{"compound": "Cd₂YBiO₄Br₂", "space_group": "Pm, No. 6", "method": "BLYP", "remark": "doubtful: it includes the strain energy of another functional's geometry", "mixing energy relative to CdBiO₂Br and CdYO₂Br in the P21/m structure [meV per atom]": -6.222}